| compound | space group | case | method | remark | result |
|---|---|---|---|---|---|
| monoclinic HfO2 | P21/c | Te on O's site, in its lowest form at each charge | DD-r2SCAN | not checked against measurements | Ω_rel for q = -1 with EF at the valence-band maximum 16.3 Å³; relaxation volume in charge state -1 with the Fermi level at the conduction band minimum 15.0 Å³ |
| β-Ga2O3 | C2/m | C on O's site next to a vacancy of O, in its lowest form at each charge | DD-r2SCAN | not checked against measurements | Ω_rel for q = -2 with EF at the valence-band maximum 8.6 Å³; relaxation volume in charge state -2 with the Fermi level at the conduction band minimum -5.7 Å³; rate of change of the formation energy with equibiaxial tensile strain in (001), charge -2, Fermi level at the top of the valence band -133 meV/%; strain coefficient of the formation energy for uniaxial stress along [100], tension positive, charge state q = -2, EF = VBM -110 meV/% |
| Ag | Fm-3m, No. 225 | O interstitial defect, ground-state configuration, O adjacent to 6 Ag | DFT (r2SCAN) | rough, from a coarse k-mesh | V_rel 10.2 Å³ |
| wurtzite AlN | - | Pt at the Al position, most stable geometry for each charge state | DFT (r2SCAN) | not checked against measurements | Ω_rel for q = -1 with EF at the valence-band maximum 8.8 Å³; relaxation volume in charge state -1 with the Fermi level at the conduction band minimum 2.1 Å³; rate of change of the formation energy with equibiaxial tensile strain in (001), charge -1, Fermi level at the top of the valence band -281 meV/%; lowest slope of formation energy vs. tensile strain among defect orientations, uniaxial stress along [100], charge -1, Fermi level at the valence band maximum -118 meV/%; maximum strain derivative of the defect formation energy over orientations, uniaxial tension along [100], charge state -1, Fermi level at the VBM -64 meV/% |